Crystal, Case, Theory, Remark, ¹⁷O quadrupole coupling constant (C_Q) [MHz], Asymmetry ηQ of the quadrupole coupling tensor
a-InGaZnO4 obtained at a quenching rate of 3 K ps⁻¹, "O atom (bonded to 2 In and 2 Zn; 3.14 Å from the defect) at an O vacancy (charge 0; the missing O was bonded to 2 In and 1 Zn; nearest metals In at 1.8 Å, In at 1.9 Å, Zn at 2.0 Å, Ga at 3.0 Å and Zn at 3.4 Å)", DFT-r2SCAN, such values missed their lab check; a learned potential made the glass, 2.15, 0.81